[HSE06 on r2SCAN geometries] amorphous InGaZnO4 (cooled at 270 K/ps), O atom (bonded to 3 In and 1 Zn at 2.09 to 2.35 Å), defect-free, quenched sample 5 (remark: such values missed their lab check; a learned potential made the glass): C_Q(¹⁷O) = -3.84 MHz